Computed values

At the PBEsol level, wurtzite BP (biaxial ε∥ = +0.5%, (10-10) plane) shows an E_strained − E_unstrained of 0.792 meV/atom and a mean in-plane stress σ∥ (positive = tensile) of 2.237 GPa.

At the optPBE-vdW level, SrCa₅P₃At₃ (Cm) (pressurized to 1.5 GPa) shows a calculated band-gap energy of 1.7 eV.

At the r2SCAN level, Ti2ZnN (P63/mmc) (+2.4% uniaxial strain along [1-100]) (remark: without LO-TO splitting) shows a highest-frequency Γ mode without LO–TO splitting of 615 cm^-1.

At the r2SCAN+rVV10 level, MoNi₂ (Cmcm) (constrained to the MoRh₂ lattice) shows an average DOS within approximately ±0.2 eV of the Fermi level of 0.909 states/eV per atom.